Calculated properties

trigonal ordered Hf0.5Ti0.5SSe [P3m1] was studied in r²SCAN-L (remark: doubtful: it includes the strain energy of another functional's geometry), where its heat of formation equals -1.5 eV atom⁻¹.
Within PBEsol, monoclinic Cd2K2S4Sr [C2/m] is found to have a heat of formation of -1.2 eV atom⁻¹.
cubic Co4PtTi [F-43m] was studied in RPA@PBEsol (remark: doubtful: it includes the strain energy of another functional's geometry), where its heat of formation equals -0.3 eV atom⁻¹.
rhombohedral ordered PbHgSe1.5Te0.5 [R3m] was studied in r2SCAN, where its heat of formation equals -0.3 eV atom⁻¹.
SnC2N2S2 [P-1] was studied in rVV10, where its heat of formation equals 0.0 eV atom⁻¹.
Within PET-OMAD-S (machine-learned potential), Cd3Hg2STe4 [R3m] is found to have a heat of formation of -0.3 eV atom⁻¹.
Within RPA@r²SCAN, cubic MoRhV2 [Fm-3m] is found to have a heat of formation of -0.2 eV atom⁻¹.
In3ScAl2Sb6 [Pmm2] was studied in SevenNet-0 (machine-learned potential), where its heat of formation equals -0.2 eV atom⁻¹.
cubic Ag3NaSe4Sn [P-43m] was studied in r2SCAN, where its heat of formation equals -0.3 eV atom⁻¹.
HfTi3N4 [Pmmm] was studied in LDA, where its heat of formation equals -2.2 eV atom⁻¹.
B1 radium selenide was studied in LAK, where its heat of formation equals -2.2 eV atom⁻¹.
Within r2SCAN, orthorhombic CuMo2Ni [Pmm2] is found to have a heat of formation of 0.1 eV atom⁻¹.